Computed values

| Crystal | System | Functional | Remark | Piezo coefficient d31 [pm/V] | Piezo coefficient d32 [pm/V] | Piezo coefficient d15 [pm/V] | Piezo coefficient d24 [pm/V] |
|---|---|---|---|---|---|---|---|
| polar orthorhombic (Pca21) ZrO2 with Eu on 12.5% of the cation sites and compensating vacancies on 3.12% of the O sites | stress-free, one quasi-random Zr28Eu4O62 cell, single domain, axis 1 the long one and 3 along the polarization as counted from fluorite | LDA | not checked against measurements; a more distorted form of the stress-free polar phase is lower | 23.5 | -9.0 | 3.7 | 16.6 |
| polar orthorhombic (Pca21) ZrO2 with Mg on 3.12% of the cation sites, compensating vacancies on 1.56% of the O sites and uncompensated vacancies on 3.12% of the O sites | stress-free, one quasi-random Zr31MgO61 cell, single domain, axis 1 the long one and 3 along the polarization as counted from fluorite | GGA-PBEsol | not checked against measurements | 0.3 | -2.6 | 0.6 | 15.7 |